DFT results

Pt3Cu (R-3m), (10-10) surface, 6.3 Å film; DFT-HSE06; workfunction: 5.6 eV
CdPb2S3 (Cmcm); DFT-r2SCAN; effective mass of electrons: 0.45 mₑ
CrIr (P-6m2), Rh substituting for Ir, 1 in 18; DFT-HSE06; substitutional energy: 0.2 eV
Hf4RuZn3 (110) surface (P4/mmm), 9.2 Å thick layer; DFT-HSE06; workfunction: 4.4 eV
F6GaNb (001) surface (Fm-3m), 4.5 Å thick layer; DFT (LDA); ionization energy: 8.5 eV
C7Mo2Ti5 (R-3m); DFT-PBEsol; elastic stiffness constant C33: 517.2 GPa; elastic stiffness constant C44: 189.0 GPa; Poisson's ratio from the Hill-averaged bulk and shear moduli: 0.236
Mg3Nb6O11 (P-3m1), As_Mg defect (4-fold site), substituted fraction x = 1/6; DFT-HSE06 (remark: doubtful: it includes the strain energy of another functional's geometry); substitutional energy: 7.0 eV
AgAl3Au2La12Zn6 (C2); DFT-r2SCAN; formation energy: -0.4 eV per atom